DFT results

formula & symmetry & system & measured & method & remark & result \\
\hline
pristine Ru(0001) & - & reaction Ru(chd)(CO)3 → C9H7O3Ru* + H* (by C-H scission; Ru(chd)(CO)3 = tricarbonyl(1,3-cyclohexadiene)ruthenium) at a full inhibitor layer of acetylacetone (enol) (bound by Hacac → C5H7O2* + ½ H2; 2.5 per nm²), less one molecule per cell,, cell footprint 1.57 nm², gas pressure set to 10 Pa & - & transition-state theory on r²SCAN+rVV10 & not checked against measurements; with estimated vibrations & Arrhenius E$_a$ of the reaction from the adsorbed state at 250 °C 1.33 eV; log10 of the forward prefactor in s⁻¹ at 250 °C, with the adsorbed state as the initial state 13.1; log10 of the first-order rate constant for reaction of the adsorbed species, in s⁻¹, at 250 °C 0.3; log k$_b$ (base 10, backward reaction, s⁻¹) at 250 °C 4.6; log10 of the reaction probability per surface collision at 250 °C 0.0 \\
hydroxylated monoclinic HfO2(-111), with 2.3 terminal OH and 2.3 bridging OH per nm² & - & C atom (in C6H17HfN2; bonded to 2 H, N and C; one of 2 alike) of the adsorbed product of the step O-Hf(NEtMe)3* → O-HfH(NEtMe)2* + MeN=CHMe (earlier: Hf(NEtMe)4 binds at O-H and loses NEtMe as HNEtMe), coverage 0.76 per nm² & - & r²SCAN on r²SCAN+rVV10 geometries & the product may have lower forms & Bader atomic charge q(C) in the electronic ground state 0.40 e; Bader charge on core-ionised C, counting the hole's positive charge -0.72 e; number of electrons gained by the adsorbate on core-hole formation from Bader analysis, which overestimates the charge transfer 0.16; spread of the C 1s initial-state shifts across like atoms (highest minus lowest) 0.18 eV \\
Mo & Im-3m & - & cohesive energy 157.3 kcal/mol (heat of atomisation at 298 K) & rev-vdW-DF2 & - & cohesive energy E$_c$ 6.76 eV per atom \\
amorphous InGaZnO4 & - & O atom (bonded to 1 In, 1 Ga and 2 Zn; 2.68 Å from the defect) at interstitial H (charge -1; as H on metal; nearest metals Ga at 1.7 Å, Zn at 1.7 Å, Zn at 2.8 Å, Ga at 3.1 Å and Zn at 3.2 Å) & - & HSE06 on r²SCAN geometries & such values missed their lab check; a learned potential made the glass; usually not the lowest form at this charge & NQCC C_Q for ¹⁷O -1.98 MHz \\
α-cristobalite SiO$_2$(101) with 4.9 Q3 silanols (single Si-OH) per nm² & - & reaction O-Co(C5H5)* + H2O + H2O → O-Co(OH)* + CpH + H2O (co-reactant's ligand exchange; following O-H* + CoCp2 → O-Co(C5H5)* + CpH; the grafted Co is bonded to one O and one OH of the surface), slab model with a 1.63 nm² lateral cell & - & ωB97M-V//r²SCAN+rVV10 & r2SCAN+rVV10 missed its lab check on barriers; a spin crossing wasn't calculated; the reference surface isn't in its lowest form; the reference surface relaxed to a lower form & activation barrier relative to the adsorbed state 2.03 eV; ΔE‡ measured from the infinitely separated reactants 0.56 eV; E$_a$,rev (from adsorbed products) 0.75 eV; overall energy barrier including desorption (largest rise from any state to a later one) 2.03 eV \\
atomic F adsorbed on Al-terminated RuAl(100) & - & - & - & RPBE//rev-vdW-DF2 & the same calculation in rev-vdW-DF2 missed its lab check & adsorption energy (negative values indicate binding) -5.56 eV; ΔE$_f$ [HF(g)/H$_2$(g) reference] -1.88 eV \\
bare Cu(111) & - & tetrakis(dimethylamido)hafnium adsorbed on a full inhibitor layer of ethanol (bound by EtOH → C2H5O* + ½ H2; 4.7 per nm²), less one molecule per cell,, 1.48 nm² cell & - & transition-state theory on optB88-vdW//r²SCAN+rVV10 & not checked against measurements; the inhibitors move aside, over an unknown barrier; with estimated vibrations & lg(k$_{des}$/s⁻¹), molecular desorption, T = 150 °C 11.7 \\
Si(100)-(2×1), with one H on each dimer atom & - & band of the C-C stretch of CH3 bonded to C (mixed with the wag of CH2 bonded to C and Si; one mode per cell) at the reacting site after the step Si-H* + Si(nPr)Cl3 → Si-Si(nPr)Cl2* + HCl, 1.2 nm² cell & - & rev-vdW-DF2 & not checked against measurements; the product may have lower forms & integrated IR absorption intensity per cell, polarised along the surface normal 0.1 km/mol \\
pair of neutral P and Pb atoms in vacuum & - & lowest potential curve found, separated-atom asymptote set to zero & - & scalar-relativistic MP2 & not checked against measurements; lacks spin-orbit coupling, which matters here & pair potential V(r) at r = 1.6 Å 9.685 eV; pair potential V(r) at r = 1.8 Å 2.044 eV; pair potential V(r) at r = 2 Å -1.145 eV; pair potential V(r) at r = 2.2 Å -2.176 eV \\
CH$_3$ adsorbed on Rh(111) already carrying 3.0 CH$_2$CHCH$_2$ adsorbates per square nanometre & - & slab area 1.01 × 10⁻¹⁴ cm² per cell & - & r²SCAN+rVV10//rev-vdW-DF2 & the same calculation in rev-vdW-DF2 missed its lab check on clean surfaces; the slab's lower magnetic state isn't used & adsorption energy (negative values indicate binding) -1.91 eV; adsorption energy difference from the bare surface (positive if weaker) 0.22 eV \\
single Fe atom on freestanding 1H-WSe$_2$ monolayer with an Se divacancy formed by removing the top and bottom Se atoms of one column & - & activated state for permeation through the membrane & - & r²SCAN+rVV10 & - & ΔE$_{def}$(sheet) 3.71 eV \\
a-Al$_2$O$_3$ (7.2 OH/nm²) & - & surface O atom (bonded to 3 Al; 3.0 Å below the adsorbate-free surface's top heavy atom) beside reacted SiMe3Cl (split into C3H9Si (on O) and Cl (with no bond to the surface)), surface coverage 0.90 nm⁻² & - & r²SCAN ΔSCF on r²SCAN+rVV10 geometries & its lab check passed, but had no case like this; one small patch, and a learned potential made the glass; the surface is metastable, as it has a lower form; other products may be lower & oxygen 1s ionisation energy referred to the adsorbate-free surface's vacuum level after calibration against a single measured line 535.68 eV; ΔE$_B$(O 1s) relative to the substrate line -0.35 eV; initial-state contribution to the O 1s core-level shift relative to the substrate peak -0.56 eV; relaxation contribution to the O 1s chemical shift with respect to the substrate peak 0.21 eV \\
GaF$_3$(01-12) slab at its fivefold-coordinated site & - & ligand transfer F* + BCl3 → Cl* + BFCl2, which hands Cl to a top Ga atom (originally bonded to 5 F), periodic surface cell, 2.01 nm² in area & - & HSE06-D3(BJ)//r²SCAN+rVV10 & r2SCAN+rVV10 missed its lab check on barriers; a lower path may exist; the ligand ends on another atom; the saddle may be that of another motion & overall barrier including desorption (largest rise from any state to a later one) 0.19 eV \\
monoclinic O$_2$Zr & - & interstitial carbon, charge +3, spin 1/2, about C1 symmetry, nucleus: Zr with 7 O at 2.02 to 2.37 Å, 4.56 Å from the atom with the most spin & - & HSE06 & this charge is never the stable one; the isotropic part lacks core polarization & b(⁹¹Zr) (axial hf coupling, A∥ = a + 2b) -0.94 MHz \\
Al$_2$Cu & I4/mcm & indium diffusion via vacancies, replacing aluminum, with an aluminum-site vacancy as its partner & - & RPBE on r²SCAN geometries & not checked against measurements; activation energies built on it missed their lab check & migration energy in the (110) plane 0.82 eV; upper-bound activation energy for migration in three dimensions 1.05 eV; highest transition-state energy among the impurity hops, referenced to the ground-state impurity–vacancy complex 0.76 eV \\
gas-phase reaction GeCl3(NMe2) → GeCl2(NMe2) + Cl & - & - & - & PBE0-D3(BJ) & - & R(Ge-Cl_LG) in the reactant, LG = leaving group 2.145 Å; total bond order to the leaving ligand (Wiberg-Mayer analysis) 0.83; inverse compliance constant of the breaking bond 238 N/m; q$_{Bader}$(leaving ligand) in the reactant -0.54 e; bond snapping energy (electronic, unrelaxed fragments) 378 kJ mol⁻¹ \\
dimer-reconstructed Si$_{0.5}$Ge$_{0.5}$(100) bearing OH on Si and H on Ge in all dimers, in an alternating left-right pattern along the row & - & O atom (in C5H8O2; bonded to C, and to Si of the surface; accepting an H bond from O) of reacted acetylacetone (enol) (inserted into a surface Ge-Si bond), surface coverage 0.82 nm⁻² & - & r²SCAN ΔSCF on r²SCAN+rVV10 geometries & one random arrangement of the alloy; other products may be lower & oxygen 1s ionisation energy referred to the adsorbate-free surface's vacuum level after calibration against a single measured line 536.28 eV \\
oxygen vacancy with 2 incorporated fluorine atoms near the interface of amorphous Al$_2$O$_3$ on amorphous In$_3$GaZn$_2$O$_8$ & - & distance from interface 1 into the amorphous In$_3$GaZn$_2$O$_8$: 2.6 Å & - & HISS & one site in one model; the defect moves or rebonds away from this site; a lower structure may be missing; not checked against measurements & passivation reaction energy referenced to F$_2$ molecules, with the Fermi level at mid-gap of amorphous In$_3$GaZn$_2$O$_8$ (negative = exothermic) -5.86 eV; passivation reaction energy (negative if exothermic) from 2 HF, releasing H$_2$, Fermi level at mid-gap of amorphous In$_3$GaZn$_2$O$_8$ 0.22 eV \\
β-Si3N4(0001) with 6.0 NH2 and 6.0 NH per nm² & - & band of the N-H stretch of hydrogen-bonded NH2 bonded to two Si (2 modes per cell) at the reacting site after the step N-MoF5* + N2H4 → N-MoF4(NHNH2)* + HF (earlier: MoF6 binds at N-H and loses F as HF; one surface proton had also moved), 1.5 nm² cell & - & r²SCAN+rVV10 & such values missed their lab check in r2SCAN+rVV10; the product may have lower forms & intensity-weighted band centre (harmonic) 3114 1/cm; harmonic frequency with H replaced by D 2274 1/cm \\